Within ωB97M-V//r²SCAN+rVV10 with a CCSD(T) cluster correction, the etch step (*O)Si(CH3)3 + SF4(g) → (*O)SiF(CH3)2 + CH3(SF3)(g) (SF4 replacing CH3) on α-cristobalite SiO2(101) surface with 2.4 trimethylsiloxy groups/nm² and 2.4 OH/nm² (A = 1.63 nm² per surface cell) (remark: not checked against measurements; a better way to the gas may need less) is found to have an E_des(product) of 0.61 eV.

The etch step (*Ge)(*GeH)(*Si)Si(OH) + HF(g) + HF(g) → (*Ge)(*GeH)SiF(OH) + *SiH + HF(g) (HF breaking the Si-Si back bond, with a second HF as the proton's relay) on Si0.5Ge0.5(100), with OH on each dimer's Si and H on its Ge, on alternate sides of the row (at the Si that starts bonded to O at 1.66, Si at 2.36, Ge at 2.40 and Ge at 2.47 Å, whose 2.36 Å bond breaks, 1.22 nm² cell) was studied in HSE06-D3(BJ)//r²SCAN+rVV10 (remark: not checked against measurements; a better way to the gas may need less; one random arrangement of the alloy), where its E_des of the gaseous product equals 0.44 eV.